DFT results

Q: What does HISS give for an O vacancy with added H and F near the a-Al2O3/a-SiO2 interface (0.6 angstroms inside the Al2O3 (amorphous) from interface 1) (remark: one site in one model; a lower structure may be missing; includes a wider rearrangement of the stack; not checked against measurements)?
A: The passivation energy relative to free H and F atoms (positive for binding), charge state +2 unchanged is 8.78 eV, the binding energy (positive if bound) relative to free H and F atoms, Fermi level at the VBM of amorphous Al2O3 is 8.78 eV and the E_b(H + F), free-atom reference, positive if bound, E_F = E_VBM + E_g/2 of amorphous Al2O3 is 8.78 eV.